Simulation summary

1. Cu3N [Pm-3m]: r²SCAN+rVV10 (remark: the highest polar mode's) zone-centre transverse optical phonon frequency 680 cm-1
2. rock salt calcium monoselenide: B3LYP zone-centre transverse optical phonon frequency 164 cm-1 [lab value: zone-centre TO phonon 168 cm⁻¹]
3. ceria (CeO2) [Fm-3m]: revPBE+D3 zone-centre transverse optical phonon frequency 266 cm-1 [lab value: zone-centre TO phonon 275 cm⁻¹ (fluorite)]
4. rock-salt MgS [Fm-3m]: revPBE+D3 zone-centre transverse optical phonon frequency 271 cm-1 [lab value: zone-centre TO phonon 251 cm⁻¹ (NaCl type)]
5. α-potassium lutetium double tungstate: HSE06 (remark: the highest polar mode's) zone-centre transverse optical phonon frequency 951 cm-1
6. Mn3O4 [I41/amd]: PBE+U (remark: the highest polar mode's) zone-centre transverse optical phonon frequency 571 cm-1
7. CaF2 [Fm-3m]: rev-vdW-DF2 zone-centre transverse optical phonon frequency 251 cm-1 [lab value: zone-centre TO phonon 259 cm⁻¹ (fluorite, F1u mode, infrared)]
8. rock-salt CaO [Fm-3m]: vdW-DF3-opt2 zone-centre transverse optical phonon frequency 281 cm-1 [lab value: zone-centre TO phonon 295 cm⁻¹]
9. neodymium orthovanadate [I4₁/amd]: PBE+U (remark: the highest polar mode's) zone-centre transverse optical phonon frequency 778 cm-1
10. rock salt thulium(II) telluride, 4f electrons in the valence: r²SCAN+rVV10 zone-centre transverse optical phonon frequency 134 cm-1 [lab value: zone-centre TO phonon 115 cm⁻¹ (IR reflectivity)]
11. CsCl-type thallium monoiodide [Pm3̄m]: AM05 (remark: too near zero to be told from an imaginary frequency) zone-centre transverse optical phonon frequency 16.9 cm-1 [lab value: zone-centre TO phonon 52 cm⁻¹ (CsCl type)]
12. zinc blende gallium mononitride: OFR2 zone-centre transverse optical phonon frequency 541 cm-1 [lab value: zone-centre TO phonon 554 cm⁻¹ (zincblende, Raman)]
13. chalcostibite copper antimony disulphide: revPBE+D3 (remark: the highest polar mode's) zone-centre transverse optical phonon frequency 364 cm-1
14. rock salt sodium fluoride [Fm3̄m]: PBEsol zone-centre transverse optical phonon frequency 240 cm-1 [lab value: zone-centre TO phonon 239 cm⁻¹ (table mostly at 300 K)]
15. KNb3O8 [Cmcm]: r²SCANh (remark: the highest polar mode's) zone-centre transverse optical phonon frequency 1013 cm-1
16. zircon lutetium vanadate: BLYP (remark: the highest polar mode's) zone-centre transverse optical phonon frequency 776 cm-1
17. SrM [P6₃/mmc]: RPBE (remark: the highest polar mode's) zone-centre transverse optical phonon frequency 574 cm-1
18. nickelous oxide [Fm3̄m]: LDA zone-centre transverse optical phonon frequency 371 cm-1 [lab value: zone-centre TO phonon 387 cm⁻¹ (298 K, neutron scattering)]
19. cubic strontium difluoride [Fm3̄m]: OFR2 zone-centre transverse optical phonon frequency 219 cm-1 [lab value: zone-centre TO phonon 213 cm⁻¹ (300 K)]
20. B1 lithium chloride: RPBE zone-centre transverse optical phonon frequency 130 cm-1 [lab value: zone-centre TO phonon 191.1 cm⁻¹]
21. CuCrO2 [R-3m]: PBE+D3 (remark: the highest polar mode's) zone-centre transverse optical phonon frequency 672 cm-1
22. zinc-blende InSb [F-43m]: B3LYP zone-centre transverse optical phonon frequency 166 cm-1 [lab value: zone-centre TO phonon 5.21 THz, or 174 cm⁻¹ (single crystal, 298 K)]
23. rock salt magnesium monoxide: vdW-DF-cx zone-centre transverse optical phonon frequency 385 cm-1 [lab value: zone-centre TO phonon 398 cm⁻¹ (300 K, absorption spectra)]
24. anatase TiO2 [I41/amd]: HSE06+D3 (remark: the highest polar mode's) zone-centre transverse optical phonon frequency 448 cm-1
25. ZrS3 [P21/m]: PBE+D3 (remark: the highest polar mode's) zone-centre transverse optical phonon frequency 510 cm-1
26. zinc cobaltite [Fd3̄m]: HSEsol (remark: the highest polar mode's) zone-centre transverse optical phonon frequency 709 cm-1
27. corundum-type chromium sesquioxide: r²SCAN+D4 (remark: the highest polar mode's) zone-centre transverse optical phonon frequency 624 cm-1
28. orthorhombic diantimony trisulfide: LDA (remark: the highest polar mode's) zone-centre transverse optical phonon frequency 323 cm-1
29. beta-MnS [F-43m]: PBE zone-centre transverse optical phonon frequency 284 cm-1
30. calcium dihydroxide [P3̄m1]: r²SCANh (remark: the highest polar mode's) zone-centre transverse optical phonon frequency 3855 cm-1
31. pyrophanite (manganese metatitanate) [R3̄]: PBE+U (remark: the highest polar mode's) zone-centre transverse optical phonon frequency 657 cm-1
32. NaCl-type argentous fluoride: RPBE zone-centre transverse optical phonon frequency 124 cm-1 [lab value: zone-centre TO phonon 5.1 THz (NaCl structure)]